| crystal | symmetry | system | method | remark | result |
|---|---|---|---|---|---|
| amorphous ternary oxide containing indium and zinc in a mole ratio of 5 to 1 | - | O atom (of those within 4 Å) whose 1s level changes most at an O vacancy holding two H (charge 0) | r2SCAN | such values missed their lab check; a learned potential made the glass; some sites aren't minima in HSE06; some sites include a lasting rearrangement of the glass | mean abs(C_Q) of ¹⁷O over 8 sites 3.06 MHz; minimum magnitude of the ¹⁷O quadrupolar coupling constant C_Q over 8 sites 1.92 MHz; maximum magnitude of the ¹⁷O quadrupolar coupling constant C_Q over 8 sites 4.35 MHz; spread (1 s.d.) in the absolute value of the nuclear quadrupole coupling constant C_Q of ¹⁷O among 8 sites 0.99 MHz; ¹⁷O C_Q magnitude (mean of the 3 sites with 3 In and 1 Zn neighbors) 3.79 MHz; average of abs(C_Q) for oxygen-17 over the 4 sites where it is bound to 4 In 2.19 MHz |
| monolayer of Ga2SSe2 adopting the α-In2Se3 structure, layer sequence Se–Ga–S–Ga–Se from top to bottom | - | in a form that is polar, but stacked as AbBaC, on its own relaxed lattice | LDA | not checked against measurements | E − E_polar 16.27 meV per 5-atom cell |
| the reaction N2H4* → NH2NH* + H* on Mo(110) precovered with 5.3 Cl per nm² | - | 1.12 nm² cell | harmonic transition-state theory on r²SCAN+rVV10//rev-vdW-DF2 | the same calculation in rev-vdW-DF2 missed its lab check on clean surfaces' barriers; the layer rearranges into a higher form than its reference, and a lower one may exist; any barrier to entering the layer is left out | log10 of the reactive sticking coefficient at 300 °C, neglecting site blocking by the layer 0.0 |
| amorphous In-Ga oxide (In:Ga = 2:1) | - | O atom (bonded to 3 In and 1 Ga; 3.11 Å from the defect) at interstitial H (charge +1; as a hydroxyl; nearest metals In at 2.5 Å, In at 2.6 Å, In at 2.8 Å, Ga at 2.8 Å and In at 3.1 Å) | HSE06 on r²SCAN geometries | such values missed their lab check; a learned potential made the glass | ¹⁷O quadrupole coupling constant (C_Q) 4.45 MHz |
| reaction NiCp(NO)* → Ni(NO)* + (Cp)* on Ni-terminated δ-Ni2Si(100) (axes b < a < c) precovered with 5.7 CH3 per nm² | - | 1.05 nm² cell | harmonic transition-state theory on RPBE//rev-vdW-DF2 | the layer rearranges into a higher form than its reference, and a lower one may exist; may be too fast, as any rise to the separated fragments isn't counted; the reactant is unbound in this method, so this means little | log10 of the forward rate constant in s⁻¹ at 200 °C -1.9; log10 of the forward rate constant in s⁻¹ at 300 °C 0.9; log10 of the forward rate constant in s⁻¹ at 400 °C 2.9 |
| Si(110) with a full monolayer of H, one bound to each top Si atom | - | Ru atom (in HO4Ru; bonded to H and 4 O, and to 2 Si of the surface) of reacted RuO4 (split into HO3Ru (with H from the slab, on Si) and O (on Si)), coverage 0.80 per nm² | PBEsol ΔSCF on r²SCAN+rVV10 geometries | not checked against measurements; other products may be lower; less sure for a transition metal in a compound | ΔBE(Ru 3d5/2) vs. gas-phase RuO4 (reference Ru bonded to 4 O) -9.75 eV |
| Si2CN4 | Aea2 | Pt atom occupying a Si lattice site (PtSi) | r2SCAN | - | shortest Pt–N bond length, q = -1 2.02 angstrom; off-center displacement of Pt (charge state -1) 0.55 angstrom; shortest Pt–N bond length, q = -2 2.06 angstrom; off-center displacement of Pt (charge state -2) 0.65 angstrom; shortest Pt–N bond length, q = -3 2.03 angstrom; off-center displacement of Pt (charge state -3) 0.95 angstrom |
| a-InGaZnO4 surface at a coverage of 6.9 OH/nm² | - | band of the bend of OH bonded to In and Zr (the lower in wavenumber of 2 such; one mode per cell) at the reacting site before the step O-ZrCl3* + H2O → O-ZrCl2(OH)* + HCl (earlier: ZrCl4 binds at O-H and loses Cl as HCl), 1.2 nm² cell | PBEsol | not checked against measurements; one small patch, and a learned potential made the glass; other bonds also changed, which the equation doesn't show | IIR per cell (E ⊥ surface) 72 km/mol |
| O vacancy in the vicinity of the a-SiO2/a-HfO2 interface (model no. 2) | - | 1.2 Å into the amorphous SiO2 from interface 1, total charge 0, reaction: Si-Si + H2 → Si-H + H-Si | RPBE + transition-state theory with a kT/h prefactor | one path at one site in one model; an end point may not be fully relaxed; may include a change elsewhere in the stack; not checked against measurements | log10(kf/s⁻¹) with zero-point energy correction at 125 °C -21.3; log10(kf/s⁻¹) with zero-point energy correction at 400 °C -7.1 |
| surface reaction Si2H6(ads) → 2 SiH3(ads) on Si-terminated tetragonal WSi2(112) with 8.0 Cl per nm² coadsorbed | - | 1.24 nm² cell | harmonic transition-state theory on RPBE//rev-vdW-DF2 | the layer has a lower arrangement that the search missed; the surface itself rearranges; may include a further rebuilding of the surface; no saddle, and the path may rise further | log10 of the reactive sticking coefficient at 300 °C, neglecting site blocking by the layer -27.8 |
| ZrB2 | P6/mmm | added Ge atom, having taken the site of one B, which it pushed off | r2SCAN | - | local magnetic moment on Ge 0 μ_B; relaxation volume 23.8 Å³; minimum Ge-B distance 2.05 angstrom; minimum Ge-Zr distance 2.63 angstrom |
| bare (111) slab of bixbyite-phase In2O3 | - | C atom (bonded to 3 H and C; 1.5 Å above the adsorbate-free surface's top heavy atom) of intact adsorbed Hf(NEtMe)4, coverage 0.56 per nm² | PBEsol ΔSCF on r²SCAN+rVV10 geometries | not checked against measurements | carbon 1s core-electron binding energy shift (ΔCEBE) from the C site with 3 H and one C as bonded neighbours in an isolated TEMAH molecule 0.26 eV |